First-principles data

* amorphous indium-gallium oxide (1:1 In:Ga), 36 In atoms, defect-free, melt-quenched sample 6: HSE06 on r2SCAN geometries (remark: such values missed their lab check, which had only other elements; a learned potential made the glass) mean size of the quadrupole coupling C_Q of ¹¹⁵In (over all) 229 MHz, mean size of the quadrupole coupling C_Q of ¹¹⁵In (over the 19 bonded to 5 O) 237 MHz, mean size of the quadrupole coupling C_Q of ¹¹⁵In (over the 15 bonded to 6 O) 212 MHz
* amorphous indium gallium zinc oxide with an atomic ratio of In:Ga:Zn = 5:1:6, 30 In atoms, defect-free, melt-quenched sample 6: r2SCAN meta-GGA (remark: such values missed their lab check, which had only other elements; a learned potential made the glass) mean size of the quadrupole coupling C_Q of ¹¹⁵In (over all) 192 MHz, mean size of the quadrupole coupling C_Q of ¹¹⁵In (over the 17 bonded to 5 O) 210 MHz, mean size of the quadrupole coupling C_Q of ¹¹⁵In (over the 13 bonded to 6 O) 168 MHz
* amorphous In-Ga-Zn oxide (In:Ga:Zn = 3:1:1), defect-free: r2SCAN with semicore states (remark: such values missed their lab check, which had only other elements; a learned potential made the glass) mean size of the quadrupole coupling C_Q of ¹¹⁵In (mean over 8 quenched samples) 219 MHz, mean size of the quadrupole coupling C_Q of ¹¹⁵In (lowest of 8 quenched samples) 202 MHz, mean size of the quadrupole coupling C_Q of ¹¹⁵In (highest of 8 quenched samples) 230 MHz, scatter (1σ) of the mean size of the quadrupole coupling C_Q of ¹¹⁵In (over 8 quenched samples) 9 MHz
* amorphous indium gallium zinc oxide with an atomic ratio of In:Ga:Zn = 1:3:6, 7 In atoms, defect-free, melt-quenched sample 6: HSE06 on r2SCAN geometries (remark: such values missed their lab check, which had only other elements; a learned potential made the glass) mean size of the quadrupole coupling C_Q of ¹¹⁵In (over all) 189 MHz, mean size of the quadrupole coupling C_Q of ¹¹⁵In (over the 4 bonded to 5 O) 205 MHz, mean size of the quadrupole coupling C_Q of ¹¹⁵In (over the 3 bonded to 6 O) 167 MHz